We ran r²SCAN+rVV10 on C2H5N4Cl (No. 4) and found that its minimum H–N interatomic distance is 1.03 Å, its minimum C–H interatomic distance is 1.08 Å, its shortest N–N distance is 1.31 Å and its minimum H–Cl interatomic distance is 2.00 Å.
We ran DFT-r2SCAN on Co3Si7 (No. 229) and found that its shortest Si–Si distance is 2.31 Å and its minimum Co–Si interatomic distance is 2.32 Å.
When C14H12Cl2Cu2N6 (No. 15) is calculated with r²SCAN+rVV10, the minimum C–H interatomic distance is 1.08 Å, the shortest N–N distance is 1.31 Å, the minimum C–N interatomic distance is 1.36 Å, the minimum Cu–N interatomic distance is 1.94 Å and the minimum Cu–Cl interatomic distance is 2.36 Å.
When RbCaInCl4 (No. 107) is calculated with r²SCAN+rVV10, the minimum Ca–Cl interatomic distance is 2.64 Å, the minimum In–Cl interatomic distance is 2.81 Å and the minimum Rb–Cl interatomic distance is 3.13 Å.